Computed values

low-cristobalite SiO2(101) (single-silanol coverage: 4.9 nm⁻²), gain peak (mostly the O-H stretch of OH bonded to Si) in the infrared difference spectrum (after less before, reacting groups only, field normal to the surface, 20 cm-1 line width) of the step Ru(chd)(CO)3 → Ru(chd)(CO)2* + CO (chd = 1,3-cyclohexadiene), 1.6 nm² cell by r2SCAN+rVV10 (remark: such values missed their lab check in r2SCAN+rVV10; the product may have lower forms) => ω_harm 3816 1/cm